Compound	System	Method	Remark	⁶⁷Zn NMR quadrupolar coupling parameter C_Q [MHz]
amorphous InGaZnO4 of low density (5.24 g/cm³)	Zn atom (bonded to 4 O; 3.84 Å from the defect) at an O vacancy (charge +2; the missing O was bonded to 2 In and 1 Ga; nearest metals In at 2.4 Å, Ga at 2.5 Å, In at 2.6 Å, Ga at 3.2 Å and In at 3.4 Å)	HSE06 on r2SCAN geometries	such values missed their lab check; a learned potential made the glass	24.6